DFT results

HSE06 run on HfSiO4 in I41/amd, tetragonal, substitutional Y impurity at the Hf site, lowest-energy configuration for each charge state (remark: not checked against measurements) finished: relaxation volume in charge state -1 with the Fermi level at the valence band maximum = 9.0 Å³, relaxation volume of the defect with charge -1, electron chemical potential at the CBM = 5.1 Å³, dΔE_f/dε for (001) in-plane biaxial strain (positive in tension), q = -1, εF = 0 at the VBM = -175 meV/%, dE^f/dε under [100] uniaxial tension, charge state -1, EF = EV = -83 meV/%
transition-state theory on HSE06-D3(BJ)//r2SCAN+rVV10 run on α-cristobalite SiO2(101) with 4.9 single Si-OH groups per nm², reaction O-H* + Sb(OEt)3 → O-Sb(OEt)2* + EtOH (first ligand exchange), slab model with a 1.63 nm² lateral cell (remark: r2SCAN+rVV10 missed its lab check on barriers; a lower path may exist) finished: lg(k/s⁻¹), adsorbed state → TS, at 100 °C = 5.4, lg(k/s⁻¹), adsorbed state → TS, at 200 °C = 6.9, lg(k/s⁻¹), adsorbed state → TS, at 300 °C = 7.9, lg(k/s⁻¹), adsorbed state → TS, at 400 °C = 8.6
r2SCAN ΔSCF on r2SCAN+rVV10 geometries run on bare GaN(10-10), C atom (bonded to 2 O and C, and to N of the surface) of intact adsorbed acetic acid, coverage 1.01 per nm² (remark: not checked against measurements; at best metastable, as a reacted form is lower) finished: C 1s core-level shift with respect to C bound to 2 O and another C in gaseous AcOH = -2.63 eV, initial-state contribution to the C 1s core-level shift relative to C bonded to 2 O and C in gas-phase AcOH = -0.16 eV, core-hole screening contribution to the C 1s binding energy shift with respect to C bound to 2 O and another C in gaseous AcOH = -2.47 eV
HSE06 on r2SCAN+rVV10 geometries run on polar orthorhombic (Pca21) HfO2 with Ba on 3.12% of the cation sites and compensating vacancies on 1.56% of the O sites, epitaxially strained to the (111) plane of the polar phase at +2% biaxial strain, in its own lowest-energy orientation, single Hf31BaO63 SQS (remark: not checked against measurements) finished: highest occupied level relative to that of the polar Pca2_1 film, aligned at the anions = 0.00 eV, conduction band edge relative to that of the polar Pca21 film, with levels aligned at the anions = 0.00 eV